First-principles data

transition-state theory on r²SCAN+rVV10 run on model native oxide of Cu: Cu2O(100), bridging OH coverage 5.6 per nm², reaction O-H* + HfCpCl3 → O-Hf(C5H5)Cl2* + HCl (HfCpCl3 = trichloro(cyclopentadienyl)hafnium), 1.43 nm² surface unit cell, gas-phase pressure of 10 Pa (remark: this method missed its lab check on sticking probabilities) finished: base-10 logarithm of the reverse rate coefficient in s⁻¹ at 250 °C = 10.0, log10 of the reaction probability at 250 °C = 0.0
DFT-PBEsol run on interstitial C at the asymmetric 48.9° Σ51 (1 -4 0)/(-10 -2 7) grain boundary in bcc Mo, site no. 2 of 123 in order of increasing energy from a machine-learning potential, 0.81 solutes per nm² (remark: not checked against measurements) finished: E_seg relative to the most stable site in bulk Mo (negative if bound) = -2.26 eV
one-shot HSE06 on r²SCAN+rVV10 orbitals and geometries run on free-standing ZrO2 slab (parent phase: tetragonal P42/nmc, orientation: (112), cation layers: 8), orientation referred to a 3.6 Å × 3.6 Å × 5.2 Å cell, in-plane strain ε_xx = ε_yy = -1.5%, uncovered faces (remark: not checked against measurements; the k-mesh can miss a band edge) finished: bulk-referenced electron affinity (average of the two surfaces) = 2.02 eV
PBEsol + dilute-defect thermodynamics run on Al2Ti (Cmmm), Al antisite on the Ti site (AlTi), with b the longer of the a and b axes (remark: not checked against measurements) finished: effective E_f of the defect in stoichiometric material at low T = 1.10 eV
r²SCAN on HSE06 geometries run on wurtzite AlN (P63mc), P on Al's site, charge -3, spin 1/2, about C1 symmetry, nucleus: Al with 4 N at 1.86 to 1.92 Å and 1 P at 2.55 Å, 2.55 Å from the atom with the most spin (remark: this charge is never the stable one) finished: ²⁷Al C_Q = -3.98 MHz, spin density integrated over the atom's Voronoi cell = 0.017 electrons
scalar-relativistic CCSD(T) run on an isolated pair of neutral C and Br atoms, lowest electronic state found, head-on collision, by centre-of-mass energy (remark: not checked against measurements) finished: distance of closest approach at 1000 eV = 0.3809 Å, distance of closest approach at 3000 eV = 0.2336 Å
LAK on r²SCAN geometries run on amorphous multicomponent oxide with In, Ga and Zn cations in a mole ratio of 4:1:1, In atom (bonded to 6 O; 3.77 Å from the defect) (the higher in coupling of 2 such) at an O vacancy (charge +2; the missing O was bonded to 2 In, 1 Ga and 1 Zn; nearest metals Ga at 2.3 Å, In at 2.3 Å, In at 2.5 Å, Zn at 2.7 Å and In at 3.6 Å) (remark: such values missed their lab check, which had only other elements; a learned potential made the glass; includes a lasting rearrangement of the glass) finished: ¹¹⁵In NQCC (C_Q) = 279 MHz
transition-state theory on HSE06-D3(BJ)//r²SCAN+rVV10 run on Si(100)-2×1:H, with a single H on every dimer atom, reaction Mo(NMe2)4 → Mo(NMe2)3* + NMe2* (opening one of the surface's Si-Si bonds; Mo(NMe2)4 = tetrakis(dimethylamido)molybdenum), 1.18 nm² surface unit cell, gas-phase pressure of 10 Pa (remark: r2SCAN+rVV10 missed its lab check on sticking probabilities; a higher saddle may lie on the way; a structure isn't fully relaxed; an electron probably moves on adsorption; an unconfirmed saddle; crowded by its periodic images; the product can fall back, so it assumes a further step that takes 1 s; with estimated vibrations) finished: common logarithm of the net per-site reaction rate in s⁻¹ at 150 °C, competition from other reactions ignored = -6.7, common logarithm of the net per-site reaction rate in s⁻¹ at 250 °C, competition from other reactions ignored = -8.1, common logarithm of the net per-site reaction rate in s⁻¹ at 350 °C, competition from other reactions ignored = -9.0, common logarithm of the net per-site reaction rate in s⁻¹ at 450 °C, competition from other reactions ignored = -9.7
rev-vdW-DF2 run on Al(CH3)(ads) on Ir(211), surface cell area 1.09 nm² (remark: a forced packing, past saturation) finished: work function at a coverage of 11.9 per nm² = 4.20 eV, average Bader charge per adsorbate at a coverage of 11.9 nm⁻² = 1.32 e, work function at a coverage of 12.8 per nm² = 4.00 eV, average Bader charge per adsorbate at a coverage of 12.8 nm⁻² = 1.31 e
DFT-HSE06 run on IGZO (InGaZnO4) (P2/m), Mn-for-Ga substitution (MnGa), cation-ordered phase, lowest-total-energy configuration at each defect charge (remark: not checked against measurements) finished: (0/−) charge transition level above the VBM = 2.88 eV, pressure coefficient of ε(0/-1) − E_V = 30 meV/GPa, ∂(E_CBM − ε(0/-1))/∂P = -7 meV/GPa
HSE06 ΔSCF on r²SCAN+rVV10 geometries run on amorphous SiO2 surface at a coverage of 4.1 F atoms per nm², Cl atom (in CH3AlCl; bonded to Al) of reacted AlMe2Cl (split into CH3AlCl (on O) and CH3 (on Si)), coverage = 0.69/nm2 (remark: its lab check passed, but had no case like this; one small patch, and a learned potential made the glass; the surface is metastable, as it has a lower form; other products may be lower) finished: BE(Cl 2p3/2) relative to E_vac of the surface prior to adsorption (single-line experimental calibration) = 204.87 eV
dielectric-dependent range-separated hybrid r²SCAN run on V_Mo in free-standing monolayer MoSi2N4 (remark: such values missed their lab check) finished: (0/−) charge transition level above the VBM = 1.46 eV, (0/−) charge transition level below the CBM = 1.39 eV, Fermi-level position of the 0/-1 charge-state transition, with the vacuum level as zero = -4.57 eV, (−/2−) charge transition level above the VBM = 2.36 eV, (−/2−) charge transition level below the CBM = 0.49 eV, Fermi-level position of the -1/-2 charge-state transition, with the vacuum level as zero = -3.67 eV